crystal	space group	functional	remark	Pugh ratio (K/G)	v_l [km s⁻¹]	shear-wave speed c_s [km s⁻¹]	average acoustic velocity [km s⁻¹]	T_Debye [K]	minimum lattice thermal conductivity κ_min [W/(m·K)]
Ta3Nb3Sn2	R32	r2SCAN	metallic, and in good metals electrons carry most of the heat	7.58	4.24	1.42	1.62	182	0.56